MgRhIn in P42/mmc
functional: r2SCAN meta-GGA
V/N: 20.2 Å³ per atom